First-principles data

adsorbed CH₃Cl on Al-terminated NiAl(100); rev-vdW-DF2; change in zero-point vibrational energy (ZPVE) upon adsorption 0.02 eV; Bader charge on the adsorbate (net) -0.14 e; work-function difference between the surface with and without the adsorbate, one adsorbate per 1.0 nm² -0.71 eV; highest harmonic wavenumber of the adsorbate 3087 cm-1
EtCpH adsorbed on Al-terminated Ni2Al3(10-11), EtCpH: 1-ethylcyclopentadiene; rev-vdW-DF2; change in zero-point vibrational energy (ZPVE) upon adsorption 0 eV; Bader charge on the adsorbate (net) -1.49 e; work-function difference between the surface with and without the adsorbate, one adsorbate per 1.21 nm² -0.26 eV; highest harmonic wavenumber of the adsorbate 3088 cm-1
adsorbed AlCl₃ on the Al-terminated ZrAl₃(110) slab in the D0₂₃ structure; rev-vdW-DF2; change in zero-point vibrational energy (ZPVE) upon adsorption 0.01 eV; Bader charge on the adsorbate (net) -1.22 e; work-function difference between the surface with and without the adsorbate, one adsorbate per 1.47 nm² 0.53 eV; highest harmonic wavenumber of the adsorbate 451 cm-1
AlH(CH3)Cl adsorbed on Al/Cu-terminated η2-CuAl(001) (axes b < c < a); rev-vdW-DF2; change in zero-point vibrational energy (ZPVE) upon adsorption 0.05 eV; Bader charge on the adsorbate (net) -0.45 e; work-function difference between the surface with and without the adsorbate, one adsorbate per 1.23 nm² 0.11 eV; highest harmonic wavenumber of the adsorbate 3019 cm-1
CH₃OH on the Si/Ti-terminated (0001) surface of Ti₅Si₃; rev-vdW-DF2 (remark: the program warned about an electronic state); change in zero-point vibrational energy (ZPVE) upon adsorption 0.05 eV; Bader charge on the adsorbate (net) -0.01 e; work-function difference between the surface with and without the adsorbate, one adsorbate per 1.44 nm² -0.61 eV; highest harmonic wavenumber of the adsorbate 3579 cm-1
Cu(P(CH3)3)Cp adsorbed on Cu(111); rev-vdW-DF2; change in zero-point vibrational energy (ZPVE) upon adsorption -0.05 eV; Bader charge on the adsorbate (net) 0.03 e; work-function difference between the surface with and without the adsorbate, one adsorbate per 1.41 nm² -1.30 eV
SiH₃CH₃ on the Co/Si-terminated (110) surface of CoSi₂; rev-vdW-DF2 (remark: some starts fell apart, so it may be short-lived); change in zero-point vibrational energy (ZPVE) upon adsorption 0.01 eV; Bader charge on the adsorbate (net) -0.03 e; work-function difference between the surface with and without the adsorbate, one adsorbate per 1.21 nm² -0.17 eV; highest harmonic wavenumber of the adsorbate 3024 cm-1
Al(N(CH3)2)2(EtCp) adsorbed on Al/Ru-terminated RuAl(110); rev-vdW-DF2 (remark: an adsorbate's ring lies on the surface, and has nearly left its metal); change in zero-point vibrational energy (ZPVE) upon adsorption 0 eV; work-function difference between the surface with and without the adsorbate, one adsorbate per 1.77 nm² -0.99 eV; highest harmonic wavenumber of the adsorbate 3075 cm-1